SrO termination of the clean tetragonal SrTiO₃(001) surface, etch step CF4(g) → CF3 (on 1 O and 1 Sr) + F (on 4 Sr and 1 Ti) (CF4 breaking its C-F bond), 1.21 nm^2 surface supercell
functional: r2SCAN+rVV10
Bader atomic charge of the reacting strontium atom in the transition-state structure: 1.63 e
Bader atomic charge of the reacting oxygen atom in the transition-state structure: -1.24 e
Bader atomic charge of the reacting carbon atom in the transition-state structure: 2.14 e
Bader atomic charge of the reacting fluorine atom in the transition-state structure: -0.64 e